Calculated properties

compound; symmetry; theory; calculated Eg^dir [eV]; density [g cm⁻³]; E_hull (compound itself excluded from the hull) [meV atom⁻¹]
K2BaO2; C2/c; HSE; 2.55; 3.41; 42